First-principles data

According to DFT-r2SCAN, HfZrZn3 [Cmcm] has a reflectance at a wavelength of 450 nm of 41 %, a reflectance at a wavelength of 550 nm of 44 %, a reflectance at a wavelength of 633 nm of 47 % and a reflectance at a wavelength of 650 nm of 48 %. According to DFT-r2SCAN, BaPd4Sn2 [I4/mcm] has a reflection dip wavelength λ_dip of 430 nm and a reflectivity at the dip wavelength of 35 %. According to DFT-r2SCAN, La3Zn2In3 [Cmcm] has a La 5d projected DOS at the Fermi level (states/eV per La atom) of 0.76, a La 4f projected DOS at the Fermi level (states/eV per La atom) of 0.055, a Zn 3d projected DOS at the Fermi level (states/eV per Zn atom) of 0.008, an In 5s projected DOS at the Fermi level (states/eV per In atom) of 0.014 and an In 5p projected DOS at the Fermi level (states/eV per In atom) of 0.17. According to DFT-HSE06, La6Te3SeS2 [C2/m] has a theoretical E_g of 0.00 eV.